DFT results

Q: What does HSE06 give for the vacancy–H complex (V_Zn–Hᵢ) in indium gallium zinc oxide in P2/m, No. 10 (Ga and Zn ordered in rows, charge 0, spin 1/2, about C1 symmetry, nucleus: Ga with 4 O at 1.82 to 1.88 Å, 2.69 Å from the atom with the most spin) (remark: this charge is never the stable one; the sign means little, as η is near 1)?
A: The quadrupole coupling eQVzz/h of ⁶⁹Ga is -13.2 MHz and the field-gradient asymmetry η is 0.93.